Calculated properties

[HISS] V_O defect in the interface region of a-SiO2 on a-InGaZnO4, interface model 2, 4.2 Å into the amorphous InGaZnO4 from interface 1, at a site bonded to 3 Ga (remark: one site in one model; one charge is only metastable; the glass itself may hold the carrier; includes a wider rearrangement of the stack; not converged with the cell's size; a lower structure may be missing; the same calculation in HSE06 missed its lab check): (+2/+1) charge transition level above the VBM of amorphous InGaZnO4 = 4.05 eV